DFT results

We ran RPBE on zinc substituted on the Al sublattice at the symmetric (112)[1$\bar{1}$0] tilt grain boundary in θ-CuAl$_{2}$ (solute concentration per unit boundary area: 1.21 nm⁻²) (remark: not checked against measurements; may include another fault beside the boundary; a lower structure may exist) and found that its most-stable-site segregation energy, bulk CuAl$_{2}$ same-site reference, negative when bound is -0.27 eV.